{"formula": "tetragonal Cd1 In2 Mg2 Zn1", "sg": "P-4m2", "xc": "vdW-DF-cx", "remark": "doubtful: it includes the strain energy of another functional's geometry", "energy of mixing from MgZnIn and MgCdIn in the F-43m structure [meV/atom]": -0.734}